Computed values

At the PBEsol level, TaVGe in P-62m shows a Poisson's ratio νH in the Hill approximation of 0.303, a polycrystalline longitudinal elastic wave velocity vl of 5.350 km s⁻¹, a transverse acoustic velocity vT in polycrystalline form of 2.843 km s⁻¹ and a Debye temperature ΘD from the average sound velocity of 383.5 K.